ordered Sn<sub>0.25</sub>Si<sub>0.75</sub>O<sub>2</sub> (space group Fmm2, orthorhombic), at 4 GPa
functional: PBE
calculated E<sub>g</sub>: 3.44 eV